First-principles data

[transition-state theory on rev-vdW-DF2//r²SCAN+rVV10] a-HfO₂ with 6.7 F/nm², reaction F* + MoOCl4 → Cl* + MoOFCl3, A = 1.19 nm², P = 10 Pa (remark: this method missed its lab check on sticking probabilities; one patch of a glass that a learned potential made; the slab has a lower form; with estimated vibrations): Arrhenius activation energy of the surface reaction starting from the adsorbed state at 250 °C = 1.06 eV, log10 of the rate constant from the adsorbed state in s⁻¹ at 250 °C = 2.6, log10 of the reverse rate constant in s⁻¹ at 250 °C = 4.9, log10 of the reactive uptake coefficient at 250 °C = -3.7
[transition-state theory on ωB97M-V//r²SCAN+rVV10] amorphous SiO2 with 4.1 OH per nm², reaction O-H* + Co(iPr-amd)2 → O-Co(iPr-amd)* + HiPr-amd (Co(iPr-amd)2 = bis(N,N'-diisopropylacetamidinato)cobalt) at a full inhibitor layer of (dimethylamino)trimethylsilane (bound by SiMe3(NMe2) + H* → SiC3H9* + C2H7N; 2.8 per nm²), less one molecule per cell,, 1.45 nm² cell, gas at 10 Pa (remark: not checked against measurements; one patch of a glass that a learned potential made; the slab has a lower form; with estimated vibrations): Arrhenius activation energy of the surface reaction starting from the adsorbed state at 250 °C = 0.25 eV, log10 of the rate constant from the adsorbed state in s⁻¹ at 250 °C = 8.5, log10 of the reverse rate constant in s⁻¹ at 250 °C = 4.1, activation energy from the local Arrhenius slope for gaseous product desorption at 250 °C = 1.43 eV, lg(k_des/s⁻¹) for gaseous product desorption, T = 250 °C = 5.4, log10 of the reactive uptake coefficient at 250 °C = -3.6
[transition-state theory on rev-vdW-DF2//r²SCAN+rVV10] bare TiN(100) slab, reaction [CH3O3S]* + MoO2Cl2 → Cl* + [CH3O3S]MoO2Cl* at a full inhibitor layer of methanesulfonic acid (bound by MeSO3H → CH3SO3* + ½ H2; 5.6 per nm²), A = 1.78 nm², P = 10 Pa (remark: not checked against measurements; from a constrained structure, not a true saddle; its electronic state is in doubt; with estimated vibrations): Arrhenius activation energy of the surface reaction starting from the adsorbed state at 400 °C = 4.62 eV, log10 of the rate constant from the adsorbed state in s⁻¹ at 400 °C = -24.0
[transition-state theory on r²SCAN+rVV10] Cu (111), bare, reaction [CHO2]* + Ru(tmm)(CO)3 → [CHO2]Ru(tmm)(CO)2* + CO (Ru(tmm)(CO)3 = tricarbonyl(trimethylenemethane)ruthenium) at a full inhibitor layer of HCOOH (bound by HCOOH → CHO2* + ½ H2; 6.7 per nm²), A = 1.48 nm², P = 10 Pa (remark: not checked against measurements; an unconfirmed saddle; with estimated vibrations): Arrhenius activation energy of the surface reaction starting from the adsorbed state at 250 °C = 1.78 eV, log10 of the first-order pre-exponential factor for reaction of the adsorbed species in s⁻¹ at 250 °C = 12.6, log10 of the rate constant from the adsorbed state in s⁻¹ at 250 °C = -4.6, log10 of the reverse rate constant in s⁻¹ at 250 °C = 6.6, log10 of the reactive uptake coefficient at 250 °C = -17.9
[transition-state theory on rev-vdW-DF2//r²SCAN+rVV10] bare W(110), reaction C5H7N2* + H2 → IMe + H* at a full inhibitor layer of 1,3-dimethylimidazol-2-ylidene (bound by IMe → C5H7N2* + ½ H2; 3.4 per nm²), 1.48 nm² cell, gas at 10 Pa (remark: r2SCAN+rVV10 missed its lab check on layers' densities and losses; the saddle may be that of another motion): Arrhenius activation energy of the surface reaction starting from the adsorbed state at 250 °C = 0.40 eV, log10 of the rate constant from the adsorbed state in s⁻¹ at 250 °C = 6.3, log10 of the reverse rate constant in s⁻¹ at 250 °C = 8.1, log10 of the reactive uptake coefficient at 250 °C = -11.5